| formula | space group | system | theory | remark | result |
|---|---|---|---|---|---|
| NbCl3Br | C2/m | neutral Cl vacancy (VCl) (2-fold site), simulation box of 30 atoms | r2SCAN+D3(BJ) | - | net spin magnetic moment per cell 1 Bohr magnetons; maximum spin magnetic moment on a single atom 0.151 Bohr magnetons |
| In3Al2P4As | Imm2 | (010) surface plane, 4.1 Å thick | DFT-r2SCAN | doubtful: it includes the strain energy of another functional's geometry | surface energy σ 0.65 J/m² |